Within SevenNet-l3i5 (machine-learned potential), a Nb substitutional on Sc in Sc2Hf2Co3 in R-3m, rhombohedral (substitution level 1/8) is found to have a substitutional energy of 0.6 eV. Within HSE06, a Sb substitutional on Si in pyrochlore In2Si2O7 (substitution level 1/8) is found to have a substitutional energy of 6.2 eV. Within rev-vdW-DF2, Nb substituting for Ta (next to 8 Co and 4 Ru) in Ta2Ru3Co3 in P-4m2 (1 in 8) (remark: doubtful: it includes the strain energy of another functional's geometry) is found to have a substitutional energy of 0.4 eV. Within r2SCAN, a Pb substitutional on Tl in PdTl2F6 in P-3m1, trigonal (substitution level 1/6) is found to have a substitutional energy of -0.8 eV. Within r²SCAN+rVV10, a Cr substitutional on Cd in B1 CdSe (substitution level 1/27) is found to have a substitutional energy of -0.2 eV. Within PET-OMat-S (machine-learned potential), a Fe substitutional on Ir (site 2 of 2) in Zr4MoIr3 in I4/mmm, tetragonal (substitution level 1/12) is found to have a substitutional energy of 1.3 eV. Within r2SCAN, a S substitutional on O (site 1 of 2) in CaNi4O8 in R-3m, rhombohedral (substitution level 1/16) is found to have a substitutional energy of 1.2 eV. A S substitutional on P in chalcopyrite MgSiP2 (substitution level 1/20) was studied in vdW-DF2 (remark: doubtful: it includes the strain energy of another functional's geometry), where its substitutional energy equals 0.5 eV. Sb substituting for Ta in LaTa4O12 in Im-3m (1 in 8) was studied in PET-OMat-S (machine-learned potential), where its substitutional energy equals 5.6 eV. Within PBEsol, a Sc substitutional (12-fold site) in β-W (substitution level 1/32) is found to have a substitutional energy of 1.4 eV. Within PBEsol, a C substitutional on N (next to 3 In, 2 Sc and 1 Y) in Y2ScInN4 in Pmm2, orthorhombic (substitution level 1/16) is found to have a substitutional energy of 3.4 eV. Within LDA, a F substitutional on O in CsK4CuO2Se in P4/mmm, tetragonal (substitution level 1/8) (remark: doubtful: it includes the strain energy of another functional's geometry) is found to have a substitutional energy of -0.3 eV. A S substitutional on Sb (site 3 of 4) in In5Ga2Sb7 in I-4m2, tetragonal (substitution level 1/14) was studied in r2SCAN, where its substitutional energy equals -0.1 eV. An Al substitutional on Ag in AgGaTe2 in I-42d, tetragonal (substitution level 1/8) was studied in PBEsol (remark: doubtful), where its substitutional energy equals 1.1 eV. A Ge substitutional on Si (next to 1 Si, 5 Ti and 3 Zr) in Zr2Ti3Si4 in P21/c, monoclinic (substitution level 1/16) was studied in OFR2 (remark: doubtful: it includes the strain energy of another functional's geometry), where its substitutional energy equals 0.2 eV. A Pb substitutional on Al (site 2 of 4) in TiWPt2Al4 in Pmm2, orthorhombic (substitution level 1/16) was studied in r²SCAN+SOC (remark: doubtful: it includes the strain energy of another functional's geometry), where its substitutional energy equals 2.7 eV. A Zn substitutional on Ag in AgCuCdGeSe4 in I-4, tetragonal (substitution level 1/4) was studied in r²SCAN+rVV10, where its substitutional energy equals -0.3 eV. Within PET-OMat-S (machine-learned potential), Ca substituting for Sc in RbKSc2S4 in P-6m2 (1 in 8) is found to have a substitutional energy of 1.6 eV. A Ta substitutional on Ti in L21 TiNi2Sn (substitution level 1/8) was studied in PBEsol, where its substitutional energy equals 0.9 eV. Within r²SCAN+SOC, Hg substituting for Zn in Cu6Zn in R-3 (1 in 4) (remark: doubtful: it includes the strain energy of another functional's geometry) is found to have a substitutional energy of 0.8 eV. A N substitutional on S (site 1 of 3) in Pb5CdS3Se3 in Pmm2, orthorhombic (substitution level 1/6) was studied in r2SCAN, where its substitutional energy equals 3.8 eV. Within r2SCAN, a Bi substitutional on Ca in CaPdF4 in I4/mcm, tetragonal (substitution level 1/4) is found to have a substitutional energy of 5.9 eV. Ca substituting for Y (next to 2 Al and 6 Zn) in Y4Zn3Al in Pmmm (1 in 16) was studied in optB88-vdW (remark: doubtful: it includes the strain energy of another functional's geometry), where its substitutional energy equals 0.2 eV. Within r2SCAN, an As substitutional on Ti in geikielite (MgTiO3) in R-3, rhombohedral (substitution level 1/8) is found to have a substitutional energy of 7.5 eV. Within HSE06, a Se substitutional on O (3-fold site) in RbH3O2 in Cc, monoclinic (substitution level 1/12) is found to have a substitutional energy of 1.9 eV. Within r2SCAN, a Bi substitutional on Sn (site 1 of 2) in Ge3Sn2SiN8 in Pm, monoclinic (substitution level 1/4) is found to have a substitutional energy of 3.4 eV. Within MACE-MPA-0 (machine-learned potential), a Zr substitutional on Zn (site 2 of 2) in 4H-ZnS (substitution level 1/16) is found to have a substitutional energy of -0.1 eV. Within vdW-DF-C09, a Hg substitutional on Sb in SnSb2Te4 in R-3m, rhombohedral (substitution level 1/8) (remark: doubtful: it includes the strain energy of another functional's geometry) is found to have a substitutional energy of 0.1 eV. Within MACE-MPA-0 (machine-learned potential), an Ag substitutional on Pb in PbRu2ZrO6 in R3, rhombohedral (substitution level 1/4) is found to have a substitutional energy of 1.0 eV. A Br substitutional on Se (site 1 of 2) in Pd3NiSe6 in R3, rhombohedral (substitution level 1/24) was studied in HSE06, where its substitutional energy equals 0.2 eV. Within PBEsol, P substituting for Se (site 2 of 3) in Cd3Se2Te in Fdd2 (1 in 8) is found to have a substitutional energy of 1.9 eV. Within PBEsol, a Zr substitutional on Mo in β-Mn-type Mo3Al2C (substitution level 1/12) is found to have a substitutional energy of -0.9 eV.